Calculated properties

A-site-ordered perovskite Mn4Cu3YO12 by r2SCAN+U → ratio of absorption cross-section to particle volume for a small sphere suspended in water at wavelengths of 400 to 700 nm 7.6 μm²/μm³, ratio of absorption cross-section to particle volume for a small sphere suspended in water at wavelengths of 700 to 1350 nm 3.4 μm²/μm³
ScNiPtIn in F-43m by r²SCAN → ratio of absorption cross-section to particle volume for a small sphere suspended in water at wavelengths of 400 to 700 nm 22 μm²/μm³, ratio of absorption cross-section to particle volume for a small sphere suspended in water at wavelengths of 700 to 1350 nm 6.4 μm²/μm³
Al2ScCa in P4/mmm by r²SCAN → ratio of absorption cross-section to particle volume for a small sphere suspended in water at wavelengths of 400 to 700 nm 14 μm²/μm³, ratio of absorption cross-section to particle volume for a small sphere suspended in water at wavelengths of 700 to 1350 nm 5.0 μm²/μm³
Au3AgLa2 in Fmmm by r²SCAN → ratio of absorption cross-section to particle volume for a small sphere suspended in water at wavelengths of 400 to 700 nm 35 μm²/μm³, ratio of absorption cross-section to particle volume for a small sphere suspended in water at wavelengths of 700 to 1350 nm 4.4 μm²/μm³
Cu3Pd2Ca in P6/mmm by r²SCAN → ratio of absorption cross-section to particle volume for a small sphere suspended in water at wavelengths of 400 to 700 nm 22 μm²/μm³, ratio of absorption cross-section to particle volume for a small sphere suspended in water at wavelengths of 700 to 1350 nm 6.6 μm²/μm³
Cu5Ni6Sb in P2/m by r²SCAN → ratio of absorption cross-section to particle volume for a small sphere suspended in water at wavelengths of 400 to 700 nm 20 μm²/μm³, ratio of absorption cross-section to particle volume for a small sphere suspended in water at wavelengths of 700 to 1350 nm 4.6 μm²/μm³
Tm5Si3C in P63/mcm by r²SCAN → ratio of absorption cross-section to particle volume for a small sphere suspended in water at wavelengths of 400 to 700 nm 15 μm²/μm³, ratio of absorption cross-section to particle volume for a small sphere suspended in water at wavelengths of 700 to 1350 nm 6.3 μm²/μm³
Sc4MgS5 in I4/m by r²SCAN → ratio of absorption cross-section to particle volume for a small sphere suspended in water at wavelengths of 400 to 700 nm 44 μm²/μm³, ratio of absorption cross-section to particle volume for a small sphere suspended in water at wavelengths of 700 to 1350 nm 7.7 μm²/μm³
AlTiSc2 in P4/mmm by r²SCAN → ratio of absorption cross-section to particle volume for a small sphere suspended in water at wavelengths of 400 to 700 nm 19 μm²/μm³, ratio of absorption cross-section to particle volume for a small sphere suspended in water at wavelengths of 700 to 1350 nm 4.6 μm²/μm³
NaCeRhH6 in F-43m by r²SCAN → ratio of absorption cross-section to particle volume for a small sphere suspended in water at wavelengths of 400 to 700 nm 15 μm²/μm³, ratio of absorption cross-section to particle volume for a small sphere suspended in water at wavelengths of 700 to 1350 nm 18 μm²/μm³
Mg7Ga4 in P-6m2 by r²SCAN → ratio of absorption cross-section to particle volume for a small sphere suspended in water at wavelengths of 400 to 700 nm 7.3 μm²/μm³, ratio of absorption cross-section to particle volume for a small sphere suspended in water at wavelengths of 700 to 1350 nm 2.9 μm²/μm³
HfRh5P in P4/mmm by r²SCAN → ratio of absorption cross-section to particle volume for a small sphere suspended in water at wavelengths of 400 to 700 nm 11 μm²/μm³, ratio of absorption cross-section to particle volume for a small sphere suspended in water at wavelengths of 700 to 1350 nm 5.2 μm²/μm³
Ag2RhSr4 in C2/m by r²SCAN → ratio of absorption cross-section to particle volume for a small sphere suspended in water at wavelengths of 400 to 700 nm 38 μm²/μm³, ratio of absorption cross-section to particle volume for a small sphere suspended in water at wavelengths of 700 to 1350 nm 7.8 μm²/μm³
Zn6AuTi in P4/mmm by r²SCAN → ratio of absorption cross-section to particle volume for a small sphere suspended in water at wavelengths of 400 to 700 nm 11 μm²/μm³, ratio of absorption cross-section to particle volume for a small sphere suspended in water at wavelengths of 700 to 1350 nm 4.6 μm²/μm³
SrAl3Ge3 in R-3 by r²SCAN → ratio of absorption cross-section to particle volume for a small sphere suspended in water at wavelengths of 400 to 700 nm 6.5 μm²/μm³, ratio of absorption cross-section to particle volume for a small sphere suspended in water at wavelengths of 700 to 1350 nm 8.5 μm²/μm³
Hf2GeP in P6_3/mmc by r²SCAN → ratio of absorption cross-section to particle volume for a small sphere suspended in water at wavelengths of 400 to 700 nm 11 μm²/μm³, ratio of absorption cross-section to particle volume for a small sphere suspended in water at wavelengths of 700 to 1350 nm 5.3 μm²/μm³
Y8Ge3Te4Se in R-3m by r2SCAN+rVV10 → ratio of absorption cross-section to particle volume for a small sphere suspended in water at wavelengths of 400 to 700 nm 14 μm²/μm³, ratio of absorption cross-section to particle volume for a small sphere suspended in water at wavelengths of 700 to 1350 nm 5.8 μm²/μm³
Mg4Sr2Ge3Si in P-4m2 by r²SCAN → ratio of absorption cross-section to particle volume for a small sphere suspended in water at wavelengths of 400 to 700 nm 9.5 μm²/μm³, ratio of absorption cross-section to particle volume for a small sphere suspended in water at wavelengths of 700 to 1350 nm 11 μm²/μm³
Sn3Y5S in P6_3/mcm by r²SCAN → ratio of absorption cross-section to particle volume for a small sphere suspended in water at wavelengths of 400 to 700 nm 15 μm²/μm³, ratio of absorption cross-section to particle volume for a small sphere suspended in water at wavelengths of 700 to 1350 nm 6.1 μm²/μm³
Ni6Ca2SiB in R-3m by r²SCAN → ratio of absorption cross-section to particle volume for a small sphere suspended in water at wavelengths of 400 to 700 nm 24 μm²/μm³, ratio of absorption cross-section to particle volume for a small sphere suspended in water at wavelengths of 700 to 1350 nm 5.2 μm²/μm³
Hf2TaNi in P4/mmm by r²SCAN → ratio of absorption cross-section to particle volume for a small sphere suspended in water at wavelengths of 400 to 700 nm 16 μm²/μm³, ratio of absorption cross-section to particle volume for a small sphere suspended in water at wavelengths of 700 to 1350 nm 3.3 μm²/μm³
Ni2Ti2Sb in P4/mbm by r²SCAN → ratio of absorption cross-section to particle volume for a small sphere suspended in water at wavelengths of 400 to 700 nm 12 μm²/μm³, ratio of absorption cross-section to particle volume for a small sphere suspended in water at wavelengths of 700 to 1350 nm 4.0 μm²/μm³
InNiMg4 in C2/c by r²SCAN → ratio of absorption cross-section to particle volume for a small sphere suspended in water at wavelengths of 400 to 700 nm 12 μm²/μm³, ratio of absorption cross-section to particle volume for a small sphere suspended in water at wavelengths of 700 to 1350 nm 3.2 μm²/μm³
V4Cu3O12 in Im-3 by r2SCAN+U → ratio of absorption cross-section to particle volume for a small sphere suspended in water at wavelengths of 400 to 700 nm 13 μm²/μm³, ratio of absorption cross-section to particle volume for a small sphere suspended in water at wavelengths of 700 to 1350 nm 6.4 μm²/μm³
La6Au5In in Immm by r²SCAN → ratio of absorption cross-section to particle volume for a small sphere suspended in water at wavelengths of 400 to 700 nm 29 μm²/μm³, ratio of absorption cross-section to particle volume for a small sphere suspended in water at wavelengths of 700 to 1350 nm 6.0 μm²/μm³
YNbAl4 in F-43m by r²SCAN → ratio of absorption cross-section to particle volume for a small sphere suspended in water at wavelengths of 400 to 700 nm 9.3 μm²/μm³, ratio of absorption cross-section to particle volume for a small sphere suspended in water at wavelengths of 700 to 1350 nm 2.8 μm²/μm³
Au6AgLa2 in P-3m1 by r²SCAN → ratio of absorption cross-section to particle volume for a small sphere suspended in water at wavelengths of 400 to 700 nm 26 μm²/μm³, ratio of absorption cross-section to particle volume for a small sphere suspended in water at wavelengths of 700 to 1350 nm 5.9 μm²/μm³
AlGa2Zr2 in Fdd2 by r²SCAN → ratio of absorption cross-section to particle volume for a small sphere suspended in water at wavelengths of 400 to 700 nm 14 μm²/μm³, ratio of absorption cross-section to particle volume for a small sphere suspended in water at wavelengths of 700 to 1350 nm 5.2 μm²/μm³
Nb2IrSi2 in P4/mbm by r²SCAN → ratio of absorption cross-section to particle volume for a small sphere suspended in water at wavelengths of 400 to 700 nm 9.4 μm²/μm³, ratio of absorption cross-section to particle volume for a small sphere suspended in water at wavelengths of 700 to 1350 nm 5.0 μm²/μm³
ZnLa3O in Imma by r2SCAN+rVV10 → ratio of absorption cross-section to particle volume for a small sphere suspended in water at wavelengths of 400 to 700 nm 23 μm²/μm³, ratio of absorption cross-section to particle volume for a small sphere suspended in water at wavelengths of 700 to 1350 nm 5.0 μm²/μm³
Sn8AlLa2 in P4/mmm by r²SCAN → ratio of absorption cross-section to particle volume for a small sphere suspended in water at wavelengths of 400 to 700 nm 13 μm²/μm³, ratio of absorption cross-section to particle volume for a small sphere suspended in water at wavelengths of 700 to 1350 nm 2.5 μm²/μm³
Ga4InIr5 in P4/mmm by r²SCAN → ratio of absorption cross-section to particle volume for a small sphere suspended in water at wavelengths of 400 to 700 nm 16 μm²/μm³, ratio of absorption cross-section to particle volume for a small sphere suspended in water at wavelengths of 700 to 1350 nm 6.2 μm²/μm³